First-principles data

ScNb5Cu3 (P4/nmm, No. 129), spin-orbit: if heavy by isotropic Eliashberg theory in r2SCAN => superconducting transition temperature from isotropic Eliashberg theory 7.9 K
ScNi2B2C (I4/mmm), spin-orbit: if heavy by isotropic Eliashberg theory in r2SCAN => superconducting transition temperature from isotropic Eliashberg theory 22.8 K [expt.: superconducting temperature 15 K (LuNi2B2C type)]
ScTi4N5 (I4/mmm), spin-orbit: if heavy by isotropic Eliashberg theory in r2SCAN => superconducting transition temperature from isotropic Eliashberg theory 11.7 K
Nb4C3N (R-3m, No. 166) by isotropic Eliashberg theory in PBEsol => superconducting transition temperature from isotropic Eliashberg theory 16.3 K
Li2PtGe2 (I4_1/amd, No. 141), spin-orbit: if heavy by Eliashberg theory (on r2SCAN's linear response, with PBEsol's spin-orbit correction) => superconducting transition temperature from isotropic Eliashberg theory 1.3 K, anisotropic Eliashberg Tc (r2SCAN, with any spin-orbit correction) 1.4 K, dimensionless e-ph coupling constant 0.53, logarithmic average phonon frequency ω_log in r2SCAN, including any spin-orbit correction 13.8 meV, linear specific heat coefficient γel (r2SCAN, incl. any SOC correction) 5.49 mJ/(mol K²), defect-free London length λL calculated with r2SCAN, including the spin-orbit correction if any 45 nm
Pd3B2 (R-3c, No. 167), spin-orbit: if heavy by isotropic Eliashberg theory in r2SCAN => superconducting transition temperature from isotropic Eliashberg theory 0.0 K
LiGeTe2 (R-3m), spin-orbit: if heavy by Eliashberg theory (on r2SCAN's linear response, with PBEsol's spin-orbit correction) => superconducting transition temperature from isotropic Eliashberg theory 0.6 K, anisotropic Eliashberg Tc (r2SCAN, with any spin-orbit correction) 0.7 K, dimensionless e-ph coupling constant 0.49, logarithmic average phonon frequency ω_log in r2SCAN, including any spin-orbit correction 9.4 meV, linear specific heat coefficient γel (r2SCAN, incl. any SOC correction) 3.98 mJ/(mol K²), defect-free London length λL calculated with r2SCAN, including the spin-orbit correction if any 66 nm
Mg6B2N (P-6m2, No. 187), spin-orbit: if heavy by isotropic Eliashberg theory in r2SCAN => superconducting transition temperature from isotropic Eliashberg theory 5.5 K